Computed values

| Compound | Space group | Method | Remark | Result |
|---|---|---|---|---|
| KNaRb2Se2 | P4mm | SevenNet-l3i5 (machine-learned potential) | - | lowest zone-center optical phonon frequency (negative if imaginary) -66.94 1/cm |
| Ta2K2SeS3 | P3m1, no. 156 | DFT-PBEsol | - | calculated band gap 0.8 eV |
| Sn4GeTe5 | I4, no. 79 | DFT-PBEsol | without LO-TO splitting | maximum zone-center phonon frequency (no LO-TO splitting) 116 1/cm |
| Cd2BaO3 | Immm, no. 71 | DFT (LDA) | - | electron band mass 0.21 m_e |